DFT results

Mg$_3$Cd$_3$S$_4$Te$_2$ (Cm, no. 8), neutral Mg self-interstitial, pure-element reservoirs, 36-atom supercell by MS0 (remark: doubtful: it includes the strain energy of another functional's geometry) → formation energy 0.99 eV
ordered TaWS$_{3.5}$Te$_{0.5}$ (P3m1, no. 156), neutral S-site vacancy (site 5 of 7), pure-element reservoirs, 36-atom supercell by r²SCAN+D3(BJ)+SOC → formation energy 3.11 eV
Sr$_2$Ag$_5$Ga$_3$ (P-4m2, no. 115), neutral Sr-site vacancy, pure-element reservoirs, 30-atom supercell by r²SCAN → formation energy 3.18 eV
K$_2$Sn$_2$S$_5$ (C2/c, no. 15), neutral S-site vacancy (site 3 of 3), pure-element reservoirs, 36-atom supercell by rSCAN (remark: doubtful: it includes the strain energy of another functional's geometry) → formation energy 1.27 eV
AuAg$_4$In$_7$ (Amm2, no. 38), neutral Au-on-In antisite defect (10-fold site), pure-element reservoirs, 24-atom supercell by r²SCAN → formation energy -0.07 eV
HgZn$_5$S$_6$ (P3m1, no. 156), neutral Hg-on-Zn antisite defect (site 4 of 5), pure-element reservoirs, 48-atom supercell by PBEsol → formation energy 1.38 eV
TaTi$_2$SnS$_8$ (C2/m, no. 12), neutral S-site vacancy (site 3 of 4), pure-element reservoirs, 24-atom supercell by PET-MAD-S 1.6 (machine-learned potential) (remark: doubtful: it includes the strain energy of another functional's geometry) → formation energy 1.81 eV
HfZr$_6$In (P4/mmm, no. 123), neutral Zr-site vacancy (next to 4 Hf and 8 Zr), pure-element reservoirs, 32-atom supercell by SevenNet-l3i5 (machine-learned potential) → formation energy 1.72 eV